DFT results

Calculations on Ca2ZnMnO5 (Cmc21) with HSE yield a computed E_g (direct) of 2.71 eV.
With HSE, we obtain for CsBaCrO4 (P21/m) a computed E_g of 2.32 eV.